amorphous InGaO_x (In/Ga = 1/5), Ga atom (neighbours O at 1.81, 1.85, 1.85 and 1.94 Å; H at 2.18 Å; nearest metal Ga at 2.73 Å; 2.18 Å from the defect) at interstitial H (charge 0; as H on metal; nearest metals Ga at 2.2 Å, Ga at 2.9 Å, In at 3.1 Å, Ga at 3.3 Å and Ga at 3.3 Å) / r²SCAN (remark: a learned potential made the glass; the structure isn't a minimum in HSE06; this method's Ga and In couplings were 30 to 70% too small in two measured radicals; the isotropic part lacks core polarization; this form is never the stable one in HSE06) / isotropic component of the ⁶⁹Ga hyperfine coupling tensor: -132 MHz / ⁶⁹Ga principal HFCC (smallest in magnitude): -117 MHz / intermediate-magnitude ⁶⁹Ga A-tensor principal component: -137 MHz / ⁶⁹Ga hyperfine coupling Azz (largest-magnitude principal value): -141 MHz
amorphous SiO2 with an areal OH density of 4.1 groups/nm², reaction O-H* + O-Co(C5H5)* → (O)2Co* + CpH (later ligand exchange; following O-H* + CoCp2 → O-Co(C5H5)* + CpH; the grafted Co is bonded to one O and one OH of the surface), lateral cell area of 1.45 nm² / r2SCAN+rVV10 (remark: not checked against measurements; one patch of a glass that a learned potential made) / reaction energy to the separated products: 1.83 eV / ΔEr to the adsorbed product state, prior to desorption: 0.50 eV / energy of desorption of the gaseous product: 1.33 eV